cubic SrF2(110) deposited on tetragonal Cu2CdSnS4(001) | r2SCAN+rVV10 with HSE06 band edges | Ev(SrF2) - Ev(Cu2CdSnS4): -3.91 eV | Ec(SrF2) - Ec(Cu2CdSnS4): 4.09 eV
hexagonal Si3N4(10-10) deposited on rhombohedral Bi2GeTe4(0001) | r2SCAN+rVV10 with HSE06 band edges | Ev(Si3N4) - Ev(Bi2GeTe4): -1.56 eV | Ec(Si3N4) - Ec(Bi2GeTe4): 3.89 eV
hexagonal AlN(11-20) deposited on tetragonal Ba3SiO5(110) | r2SCAN+rVV10 with HSE06 band edges | Ev(AlN) - Ev(Ba3SiO5): -0.00637 eV | Ec(AlN) - Ec(Ba3SiO5): 0.699 eV
trigonal Li2ZrF6(10-11) deposited on monoclinic BiVO4(110) | r2SCAN+rVV10 with HSE06 band edges | Ev(Li2ZrF6) - Ev(BiVO4): -3.08 eV | Ec(Li2ZrF6) - Ec(BiVO4): 2.77 eV
cubic NaCl(100) deposited on defect chalcopyrite ZnIn2Se4(100) | r2SCAN+rVV10 with HSE06 band edges | Ev(NaCl) - Ev(ZnIn2Se4): -0.875 eV | Ec(NaCl) - Ec(ZnIn2Se4): 3.99 eV
rock-salt LiF(100) deposited on rock-salt HoN(100) | r2SCAN+rVV10 with HSE06 band edges (remark: 4f levels left out) | Ev(LiF) - Ev(HoN): -6.23 eV | Ec(LiF) - Ec(HoN): 4.79 eV
tetragonal ZnF2(100) deposited on trirutile MgSb2O6(100) | r2SCAN+rVV10 with HSE06 band edges | Ev(ZnF2) - Ev(MgSb2O6): -1.30 eV | Ec(ZnF2) - Ec(MgSb2O6): 1.58 eV
fluorite CaF2(111) deposited on trigonal Ho2O2Se(0001) | r2SCAN+rVV10 with HSE06 band edges (remark: 4f levels left out) | Ev(CaF2) - Ev(Ho2O2Se): -5.01 eV | Ec(CaF2) - Ec(Ho2O2Se): 1.52 eV